First-principles data

formula; symmetry; system; method; remark; result; measured
In2SeS; P3m1; at 4.5 GPa; LDA; -; calculated VBM–CBM gap 0.5 eV; -
LiCaCu₄; Cmmm; -; PBE; -; calculated VBM–CBM gap 0.0 eV; -
Co₂HfWO₈; Amm2; -; PBE; not the ground state; maximum spin magnetic moment on a single atom 2.660 μ_B; -
Al3InN4; Pm-3m; -; LDA; -; cell volume per atom 9 Å3/atom; -
lead(II) bromide; -; 2D slab; LDA; -; average electron effective mass 0.29 m_0; -
SiGe₂N₄; P2₁/m; +0.5% (001) biaxial strain; PBEsol; -; calculated VBM–CBM gap 2.7 eV; -
ordered Ge₂.₅Si₀.₅N₄; I-4; -; r2SCAN; -; cell volume per atom 11 Å3/atom; -
PtCu₃Sn₄; P2/m; -1% (010) biaxial strain; PBE; -; cell volume per atom 20 Å3/atom; -
YNbPtZn; Pm; -; PBEsol; -; "mean density of states in a window of roughly ±0.2 eV centred on E_F 0.898 states/eV per atom; mean carrier speed at the Fermi energy 2.484 10⁵ m/s"; -
CdIn₄As₄O; R3m; -; MACE-MPA-0 (machine-learned potential); -; heat of formation -0.4 eV atom⁻¹; -
cubic SZO; Pm-3m; -; LAK; -; calculated lowest direct band-gap energy E_dir 4.393 eV; -
Sc₂Zr₂Al₃; P6/mmm; -; PET-MAD-S 1.6 (machine-learned potential); -; cell volume per atom 20 Å3/atom; -
YGaAlN₃; P2₁; -; PBE; -; heat of formation -1.1 eV atom⁻¹; -
CoRuAl; F-43m; -; SevenNet-0 (machine-learned potential); -; cell volume per atom 16 Å3/atom; -
Hf3SiO8; I-42m; -; PBE; -; hole effective mass (harmonic mean over directions) 2.039 m_0; -
zinc(II) oxide; P6₃/mmc; -; r2SCAN+rVV10; doubtful: it includes the strain energy of another functional's geometry; heat of formation -1.4 eV atom⁻¹; ZnO (P63mc): formation enthalpy = -83.17 kcal/mol (powder, 298 K, inactive, BET 0.5 m2/g)